Simulation summary

According to DFT (LDA), Ce-doped tetragonal HfO2 (P42/nmc) with 6.25% of the cation sites substituted (film constrained in plane to the (111) net of the polar phase, biaxially strained by +2%, own lowest-energy orientation, alloy modeled by one Hf30Ce2O64 SQS) (remark: the same calculation in r2SCAN+rVV10 missed its lab check; the tetragonal cell is distorted, and is tetragonal only on average) has a relative energy with respect to the ferroelectric Pca2_1 film of 19.1 meV per formula unit. At the DD-RSH-CAM level, interstitial F in zinc-blende GaP [F-43m] (remark: a lower state may be missing; this method missed its lab check) shows a maximum stable charge state of 1 e and a lowest stable net charge of -1 e. At the ωB97X-D3(BJ) level, gaseous MoCl(NCMe)⁻ (quintet, anion of: (acetonitrile)chloromolybdenum) shows a zero-point energy of 1.236 eV, a harmonic frequency of the softest vibrational mode of 38 cm^-1 and a harmonic wavenumber of the highest-frequency mode of 3110 cm^-1. According to scalar-relativistic Hartree-Fock, an isolated pair of neutral Mo and Te atoms (lowest electronic state found, relative to the separate atoms) (remark: not checked against measurements) has a potential energy of interaction with the atoms 1.4 Å apart of 56.89 eV, a potential energy of interaction with the atoms 1.5 Å apart of 38.63 eV, a potential energy of interaction with the atoms 1.6 Å apart of 26.41 eV, a potential energy of interaction with the atoms 1.8 Å apart of 11.66 eV, a potential energy of interaction with the atoms 2 Å apart of 4.528 eV and a potential energy of interaction with the atoms 2.2 Å apart of 1.236 eV. At the optB88-vdW//rev-vdW-DF2 level, SiH2I adsorbed on Cu(111) (remark: the same calculation in rev-vdW-DF2 missed its lab check) shows a formation energy E_f with respect to gaseous SiH4, HI and H2 of -1.72 eV. According to DFT (r2SCAN), hydrogen interstitial (H_i) in a-In-Ga-Zn-O with In:Ga:Zn = 1:3:2 (168-atom model no. 2) (remark: a learned potential made the glass; not checked against measurements; the RPA puts such levels lower in energy) has an E_CBM − ε(+1/-1) for the lowest-energy site at each q (hydride only at q = -1) of -0.79 eV. According to r2SCAN-D4//ωB97X-D3(BJ), Cl⁻ formation via the gas-phase ion-pair process ReCl + e → Cl⁻ + Re⁺ + e (remark: not checked against measurements; includes a large, rough spin-orbit shift; a ground state's spin is unsure) has a 0 K thermochemical threshold energy of 7.43 eV. According to rev-vdW-DF2, the band of the bend of SiH bonded to C and two Si (mixed with the skeletal bend at C bonded to four Si; C-Si stretch of SiH2 bonded to C and Si; the highest in wavenumber of 3 such; one mode per cell) at the reacting site after the step Si2H6(g) → Si2H5* + H* (at the two atoms of one dimer (bare Si and bare C)) on bare Si(001)-2×1 (slab model with a cell area of 2.4 nm²) (remark: not checked against measurements; the product may have lower forms) has an IR intensity per cell from the dynamic dipole normal to the surface of 2.2 km/mol. At the LAK ΔSCF on r2SCAN geometries level, an In atom (with a share of the trapped electrons; neighbours O at 2.21, 2.23, 2.29, 2.33 and 2.60 Å; nearest metal Ga at 2.60 Å; 1.83 Å from the defect) at an O vacancy holding one H (charge -1; as H on metal; the missing O was bonded to 2 In and 1 Ga; nearest metals Ga at 1.5 Å, In at 1.8 Å, In at 2.3 Å, Zn at 3.1 Å and Zn at 3.2 Å) in a-InGaZnO4 obtained at a quenching rate of 3 K ps⁻¹ (remark: not checked against measurements; a learned potential made the glass; it may ionize in a larger cell; metals trap two of the electrons, and in HSE06 such forms are almost never as stable as charge +1; without the cell's charged background, about 0.2 eV higher per unit of positive charge) shows an indium 3d core-level binding energy minus its mean value in the film without defects of -0.30 eV. According to a collision-limit estimate on ωB97M-V//PBE0-D3(BJ), the gas-phase reaction TeCl(hmds) → TeCl + hmds (hmds: bis(trimethylsilyl)amido) (remark: not checked against measurements; spin-orbit coupling is treated only roughly) has a log10 k∞ (s⁻¹), upper bound, 200 °C of -8.3, a log10 k∞ (s⁻¹), upper bound, 300 °C of -3.4 and a log10 k∞ (s⁻¹), upper bound, 400 °C of 0.0. At the B3LYP-D4/C-PCM level, the first transition state in the aqueous cleavage of the Ge-O bond of Ge(OH)3-OSi(OH)3 (a cluster model of SiGe's oxide) by HF with H3O⁺ (3 further explicit waters, etchant at 1 mol/L, its parts already together, associative path; at this point: Ge-F forms and H transfer) shows a r(Ge–O_leaving) of 1.766 Å, an absolute value of the imaginary frequency of 156 cm^-1, a length of the partially formed Ge-F bond of 2.405 Å and an angle of the bond being formed to the leaving-group bond of 84 °. According to r2SCAN+rVV10, a Cl atom (bonded to Ti) of intact adsorbed TiCl4 on uncovered (111) face of iridium (coverage 0.98 × 10¹⁴ cm⁻²) has a bond distance R(Cl–Ti) of 2.21 Å and a height h above the top non-H atom of the adsorbate-free slab of 3.7 Å.